Calculated properties

compound  space group  case  method  remark  result
aqueous [MoO2(C3H3O4)(OH)(H2O)]  -  distorted octahedral, singlet, ligand bound by 2 carboxyl O, protonated at carboxyl O; ligand, in any protonation state: malonate  ωB97M-V/SMD//B3LYP-D4 with no outer waters  -  ε_HOMO -11.288 eV; LUMO eigenvalue (state may have diffuse character) -0.290 eV; solvation energy ΔE_solv in implicit solvent -103.5 kJ/mol; total dipole moment 10.84 D
amorphous Si3N4 with 4.3 NH2 and 4.3 NH per nm², carrying the product of Mo(CO)6 → Mo(CO)5* + CO  -  reaction Mo(CO)5* + H2 → Mo(CO)5(H2) (which leaves the surface), supercell area 1.16 nm², p_gas = 10 Pa  transition-state theory on ωB97M-V//r²SCAN+rVV10  not checked against measurements; its edge-sharing tetrahedra may be unusually reactive; one patch of a glass that a learned potential made; the slab has a lower form  log10 of the net rate per site in s⁻¹ at 150 °C, ignoring competing reactions -7.4; log10 of the net rate per site in s⁻¹ at 250 °C, ignoring competing reactions -5.3; log10 of the net rate per site in s⁻¹ at 350 °C, ignoring competing reactions -3.8; log10 of the net rate per site in s⁻¹ at 450 °C, ignoring competing reactions -2.7
ScF3(100) (6-fold coordinated site)  -  reaction ScCl* + F* + SiCl4(g) → ScCl2* + SiFCl3(g) at a top Sc atom (originally bonded to 6 F), A = 1.62 nm² per surface cell  r²SCAN+rVV10  not checked against measurements  ΔE_rxn for the ligand-uptake step -0.51 eV
amorphous hydrogenated silicon carbonitride (a-SiCN:H) containing 39 at.% hydrogen (Si36N22C28H54 model)  -  one HCl molecule  transition-state theory on r²SCAN+rVV10  not checked against measurements; the glass is a bond-switching model; may hold only below about 10^4 Pa; for the intact gas, which may also react with the glass; uncertain by an order of magnitude or more; a real film may be far more permeable; in some cells what the saddle joins is unconfirmed, or the top is approximate, as no saddle converged, or the gas reacts beyond the saddle, or one of the path's saddles is unconfirmed, so the barrier may be too low  log10 P (P in mol m⁻¹ s⁻¹ Pa⁻¹, dilute gas, 25 °C, median of 5 cells) -27.1
nickel monosilicide  Pnma  Cl bound to the Si vacancy, Cl coordinated by 6 Ni, vacancy formation energy included, Cl referenced to Cl2 gas and removed Si to elemental Si  r2SCAN  not checked against measurements  solution energy without ZPE correction 2.42 eV; E_sol (with ZPE) 2.44 eV
gas-phase dissociation tBuCHO → tBu + HCO  -  parent molecule: 2,2-dimethylpropanal  r²SCAN-D4//ωB97X-D3(BJ)  not checked against measurements  0 K bond dissociation energy 3.07 eV
diamond-cubic Ge  Fd-3m  Ta on Ge's site, net spin 1 μB at charge 0 and 2 μB at charge -1  r2SCAN  -  configuration coordinate displacement ΔQ for the 0/-1 transition 1.01 amu^½ Å; maximum atomic displacement between charge states 0 and -1 0.02 angstrom
α-cristobalite SiO2(101) with 4.9 single silanols per nm²  -  O atom (in C9H24HfN3O3; bonded to O and C; accepting 2 H bonds from O) of the adsorbed product of the step O-Hf(NEtMe)3* + O3 → O-Hf(NEtMe)2(NMeCHMe-OOOH)* (earlier: Hf(NEtMe)4 binds at O-H and loses NEtMe as HNEtMe), coverage 0.61 per nm²  r²SCAN on r²SCAN+rVV10 geometries  the product may have lower forms; less sure, as electrons probably drifted into a level that the hole pulls down  final-state Bader charge of O, including the core-hole charge -0.40 e; Bader electrons gained by the adsorbate upon core-hole creation (overestimates the charge transfer) 0.12